Crystal & Space group & Method & B_0 [GPa] \\
\hline
CoCu3 & R-3m & r²SCAN & 171 \\
KBaPSe4 & Pnma & r²SCAN+rVV10 & 20 \\